| formula | symmetry | case | theory | cell volume per atom [Å³/atom] |
|---|---|---|---|---|
| CHN | #107 | 4 GPa | PET-OMAD-S+D3(BJ) (machine-learned potential) | 9.5 |
| Ge4SSe2Te | P2/m | at 6 GPa | vdW-DF3-opt1 | 20.6 |
| Ga2B4As3Sb3 | P3m1 | - | PET-OMAD-S+D3(BJ) (machine-learned potential) | 18.1 |
| PdGe2 | Cmce | +3% uniaxial strain along [001] | r2SCAN meta-GGA | 17.6 |
| LiSeAsS | Cm | - | optPBE-vdW | 21.3 |
| TaAg3 | Fm-3m | - | r2SCAN meta-GGA | 17.1 |
| Nb₃C | #63 | - | PET-OMat-S (machine-learned potential) | 14.7 |
| TiCo₄Al₃ | #123 | biaxially strained by +2.4% in the (110) plane | DFT (PBEsol) | 11.9 |
| ZrTiSiGe | #47 | - | revTPSS | 16.6 |
| CH4N2O | Pnma | at 2 GPa | r2SCAN+D3(BJ) | 7.2 |
| Pt₃AgAu | #8 | R3m ordered phase | EAM (force field) | 15.6 |
| Y₃In₅ | #65 | - | DFT (PBEsol) | 24.7 |
| Cs₄RbCuO₂Se | #123 | - | r2SCAN meta-GGA | 35.4 |
| Ru4CoIr7 | C2 | -2.4% uniaxial strain along [010] | r2SCAN meta-GGA | 13.5 |
| TiNiGe | #189 | biaxially strained by +0.8% in the (101̄0) plane | PET-MAD-S 1.6 (machine-learned potential) | 13.8 |
| Y₅HfN₆ | #12 | 5 GPa | r2SCAN meta-GGA | 13.6 |